First-principles data

1. Pt<sub>2</sub>SiS<sub>2</sub> in Pbcn: r²SCAN shear modulus 61 GPa, Young's modulus 158 GPa